Computed values

LDA run on GeNi2Si in P21/m, monoclinic, (001)-oriented surface, 5.7 Å thick finished: E_vac − EF = 4.48 eV
PBEsol run on HfTaTe4, Sc substitutional on Hf (Sc_Hf) in a sheet, doped with 16.7% scandium finished: E_vac − EF = 4.65 eV
r2SCAN run on Co4Pd3 in C2/m, monoclinic, (100)-oriented surface, 15.6 Å thick finished: E_vac − EF = 4.55 eV
PBEsol run on AlPdScZn in F-43m, cubic, (110)-oriented surface, 4.5 Å thick finished: E_vac − EF = 3.95 eV
PBEsol run on SrAuSi3 in I4mm, (100) surface, 4.4 Å film finished: E_vac − EF = 4.15 eV
PBE run on CrMn2O6, vanadium substitutional on Cr in a sheet, 1 of 4 replaced finished: E_vac − EF = 6.99 eV
PBE run on bcc Fe, (110)-oriented surface, 8.0 Å thick finished: E_vac − EF = 4.88 eV; vs observed: work function = 5.05 eV (bcc, single crystal, (110) face)
PBEsol run on CHf2N2Zr in I4mm, tetragonal, (110)-oriented surface, 6.8 Å thick finished: E_vac − EF = 2.70 eV
r2SCAN run on Pb4SnTe5 in R-3m, rhombohedral, (11-20)-oriented surface, 6.8 Å thick (remark: doubtful) finished: E_vac − EF = 4.29 eV
revPBE run on GaLi2PTe, slab model of the (110) surface, ~10 Å thick, indexed on the ordered crystal's axes finished: E_vac − EF = 4.44 eV
r2SCAN+rVV10 run on LaAl3, (0001) film, about 9 Å thick, with In for the outermost Al finished: E_vac − EF = 3.74 eV
PBE run on Sb, slab model of the (11-20) surface, approx. thickness 11 Å, Bi instead of the outermost Sb finished: E_vac − EF = 4.00 eV
LDA run on rhombohedral Bi in R-3m, (0001) surface, 15.5 Å film finished: E_vac − EF = 4.32 eV; vs observed: Bi (R-3m): work function = 4.4 eV (average over several experimental determinations)
PBE run on O4TiW in Imm2, orthorhombic, (100)-oriented surface, 8.0 Å thick finished: E_vac − EF = 3.89 eV
LDA run on SiTi, slab model of the (010) surface, ~8 Å thick finished: E_vac − EF = 3.86 eV
PBE run on Pd3Pt2 in Immm, orthorhombic, (001)-oriented surface, 13.9 Å thick finished: E_vac − EF = 4.90 eV